Computed values

ScGeO, (100)-oriented slab, thickness ≈ 7 Å, indices referred to the ordered cell, Bi substituted for the outermost Sc by DFT (r2SCAN) (remark: doubtful) -> work function 4.2 eV
Sn4PtS10 in C2/m, 2D slab, 1-layer-thick film by DFT (LDA) -> ionization potential 6.5 eV
Hf4InGa in P4/mcc, neutral In-on-Ga antisite, 24-atom supercell by DFT-PBEsol -> density of states within about 0.4 eV of the Fermi level 1.018 states/eV per atom
Nb2CrB2 in P4/mbm by DFT (r2SCAN) -> energy of formation -0.7 eV per atom
ZnFePO5 in P-1 by vdW-DF-cx -> theoretical gap between filled and empty levels 0.043 eV
(100)-oriented BaH2TeO2F4 surface in Pmn21, 12.3 Å thick film by DFT-PBEsol -> surface energy 0.2 J/m²
BaCaAu2 in Fm-3m, (110) surface, 8.0 Å film by DFT (r2SCAN) (remark: doubtful) -> density of states within about 0.2 eV of the Fermi level 0.744 states/eV per atom
MgSc2B6 in P6/mmm, (10-10) surface, 18.6 Å film by mBEEF (remark: doubtful: it includes the strain energy of another functional's geometry) -> surface energy 2.9 J/m²
Zr5Te6 in P-3m1, Na substituting for Zr (site 1 of 4), 1 in 15 by MS1 -> density of states within about 0.4 eV of the Fermi level 0.638 states/eV per atom
Pd2GeO6, 2D slab by rMGGAC -> electron affinity 6.3 eV
Co2Pt3Ni4 in C2/m, Mn substituting for Pt (next to 3 Co, 7 Ni and 2 Pt), 1 in 12 by DFT-PBEsol -> substitution energy 0.1 eV
La2Ni3Si2 in C2/m by DFT (LDA) (remark: doubtful: it includes the strain energy of another functional's geometry) -> energy of formation -0.6 eV per atom
K2Au4AsPSe8 in P222 by DFT (r2SCAN) -> energy of formation -0.4 eV per atom
Ag5Al in Cm, Sn-on-Al substitution, 1-in-6 replacement by BEEF-vdW -> density of states within about 0.4 eV of the Fermi level 0.265 states/eV per atom
omega-phase titanium, W on a lattice site (11-fold site), 1-in-48 replacement by rev-vdW-DF2 -> density of states within about 0.4 eV of the Fermi level 1.249 states/eV per atom
(010)-oriented PtPdSi2 surface in Pmc21, 6.0 Å thick film by DFT-PBEsol -> work function 4.9 eV